DFT results

At the r²SCAN level, La2Rh3PdSn2 [P3m1] shows a number of 5d electrons per lanthanum atom in filled states of 2.0, an occupied La 5d band centre relative to E$_F$ of -2.45 eV, a number of 4f electrons per lanthanum atom in filled states of 0.2, an occupied La 4f band centre relative to E$_F$ of -1.88 eV, a number of 4d electrons per rhodium atom in filled states of 8.4 and an occupied Rh 4d band centre relative to E$_F$ of -2.17 eV. According to r²SCAN, H2 Po1 Sr2 [I4/mmm, no. 139] has a number of 1s electrons per hydrogen atom in filled states of 1.6, a normalized first moment of the occupied H 1s projected density of states about the VBM of -2.78 eV, a number of 6p electrons per polonium atom in filled states of 5.4 and a normalized first moment of the occupied Po 6p projected density of states about the VBM of -1.47 eV. According to r²SCAN, Fe7 Si2 Y3 [R$\bar{3}$m, no. 166] has a number of 4d electrons per yttrium atom in filled states of 2.3, an occupied Y 4d band centre relative to E$_F$ of -2.03 eV, a number of 3d electrons per iron atom in filled states of 6.8, an occupied Fe 3d band centre relative to E$_F$ of -2.38 eV, a number of 3p electrons per silicon atom in filled states of 3.1 and an occupied Si 3p band centre relative to E$_F$ of -3.79 eV. According to r²SCAN, Bi2 Ni1 Pd1 Sc2 [Pm, no. 6] has a number of 6s electrons per bismuth atom in filled states of 1.7, a normalized first moment of the occupied Bi 6s projected density of states about the VBM of -11.85 eV, a number of 6p electrons per bismuth atom in filled states of 3.8 and a normalized first moment of the occupied Bi 6p projected density of states about the VBM of -3.53 eV.